{"compound": "Tl2YScTe4", "space_group": "P2/m", "method": "r²SCAN shifted to the HSE06 gap+SOC", "nb(589 nm)": 3.89, "principal refractive index at 589 nm (8° from a)": 3.94, "principal refractive index at 589 nm (axis nearly normal to the ab plane)": 4.03}
{"compound": "Ba2Ga3Te6O16F5", "space_group": "No. 127", "method": "r²SCAN shifted to the HSE06 gap", "no(589 nm)": 1.94, "RI at 589 nm (along c)": 1.98}
{"compound": "Cs3La(AsO4)2", "space_group": "No. 164", "method": "r²SCAN shifted to the HSE06 gap", "no(589 nm)": 1.73, "RI at 589 nm (along c)": 1.72}
{"compound": "CsRb5Bi2", "space_group": "P3m1", "method": "r²SCAN+rVV10 shifted to the HSE06 gap", "no(589 nm)": 2.19, "RI at 589 nm (along c)": 2.45}
{"compound": "ordered Na0.5Li0.5ZnF4", "space_group": "No. 12", "method": "r²SCAN shifted to the HSE06 gap", "principal refractive index at 589 nm (36° from a)": 1.56, "refractive index n for 589 nm light polarised at 41° to the c axis": 2.53, "n(589 nm) at 4° from the b axis": 2.95}
{"compound": "KInTi2O6", "space_group": "No. 15", "method": "r²SCAN shifted to the HSE06 gap", "refractive index n for 589 nm light polarised at 31° to the c axis": 1.90, "principal refractive index at 589 nm (47° from a)": 1.93, "nb(589 nm)": 1.97}
{"compound": "Y6Ge3S14", "space_group": "No. 143", "method": "r²SCAN shifted to the HSE06 gap", "no(589 nm)": 2.99, "RI at 589 nm (along c)": 3.05}
{"compound": "Ba2MnTeSe2", "space_group": "No. 62", "method": "r²SCAN+rVV10 shifted to the HSE06 gap", "na(589 nm)": 2.56, "nb(589 nm)": 2.65, "RI at 589 nm (along c)": 2.57}
{"compound": "BiRhO3", "space_group": "No. 63", "method": "r²SCAN shifted to the HSE06 gap", "na(589 nm)": 3.43, "nb(589 nm)": 3.20, "RI at 589 nm (along c)": 3.14}
{"compound": "Pb8O5(PO4)2", "space_group": "No. 12", "method": "r²SCAN+rVV10 shifted to the HSE06 gap", "principal refractive index at 589 nm (49° from a)": 2.31, "nb(589 nm)": 2.31, "refractive index n for 589 nm light polarised at 40° to the c axis": 2.35}
{"compound": "Ra3USe7", "space_group": "Imm2", "method": "r²SCAN+rVV10 shifted to the HSE06 gap", "na(589 nm)": 2.95, "nb(589 nm)": 2.69, "RI at 589 nm (along c)": 2.53}
{"compound": "BaWN3", "space_group": "P2", "method": "r²SCAN shifted to the HSE06 gap", "nb(589 nm)": 2.49, "principal refractive index at 589 nm (22° from a)": 2.80, "refractive index n for 589 nm light polarised at 29° to the c axis": 4.52}
{"compound": "C13H20O7", "space_group": "No. 4", "method": "r²SCAN+rVV10 shifted to the HSE06 gap", "principal refractive index at 589 nm (30° from a)": 1.54, "nb(589 nm)": 1.59, "refractive index n for 589 nm light polarised at 17° to the c axis": 1.65}
{"compound": "C22H28N4O6", "space_group": "No. 2", "method": "r²SCAN+rVV10 shifted to the HSE06 gap", "refractive index n for 589 nm light polarised at 53° to the c axis": 1.54, "n(589 nm) at 11° from the b axis": 1.81, "principal refractive index at 589 nm (26° from a)": 1.82}
{"compound": "Ba2InBiO", "space_group": "No. 11", "method": "r²SCAN+rVV10 shifted to the HSE06 gap", "refractive index n for 589 nm light polarised at 39° to the c axis": 2.93, "principal refractive index at 589 nm (24° from a)": 3.53, "nb(589 nm)": 4.08}
{"compound": "KEuMnO3", "space_group": "No. 63", "method": "r²SCAN+U shifted to the HSE06 gap", "na(589 nm)": 0.72, "nb(589 nm)": 1.63, "RI at 589 nm (along c)": 0.06}
{"compound": "Ba3MgTa2O9", "space_group": "P-3m1", "method": "r²SCAN shifted to the HSE06 gap", "no(589 nm)": 2.08, "RI at 589 nm (along c)": 2.06}
{"compound": "CsAuAl2Br8", "space_group": "No. 148", "method": "r²SCAN+rVV10 shifted to the HSE06 gap", "no(589 nm)": 1.92, "RI at 589 nm (along c)": 1.91}
{"compound": "Li2CaZrS4", "space_group": "No. 10", "method": "r²SCAN shifted to the HSE06 gap", "principal refractive index at 589 nm (49° from a)": 2.52, "refractive index n for 589 nm light polarised at 29° to the c axis": 2.78, "nb(589 nm)": 2.79}
{"compound": "Tb3YS6", "space_group": "No. 148", "method": "r²SCAN+rVV10 shifted to the HSE06 gap", "no(589 nm)": 2.46, "RI at 589 nm (along c)": 2.43}
{"compound": "RbTcF8", "space_group": "P4/nmm", "method": "r²SCAN shifted to the HSE06 gap", "no(589 nm)": 1.88, "RI at 589 nm (along c)": 1.84}
{"compound": "Li2Mn3CrO8", "space_group": "C2/m", "method": "r²SCAN+U shifted to the HSE06 gap", "principal refractive index at 589 nm (14° from a)": 2.27, "refractive index n for 589 nm light polarised at 47° to the c axis": 2.30, "nb(589 nm)": 2.37}
{"compound": "KPO2NH", "space_group": "No. 148", "method": "r²SCAN shifted to the HSE06 gap", "no(589 nm)": 1.60, "RI at 589 nm (along c)": 1.62}
{"compound": "AlSeCl", "space_group": "No. 12", "method": "r²SCAN+rVV10 shifted to the HSE06 gap", "refractive index n for 589 nm light polarised at 6° to the c axis": 2.00, "refractive index at 589 nm nearly normal to the bc plane": 2.04, "nb(589 nm)": 2.11}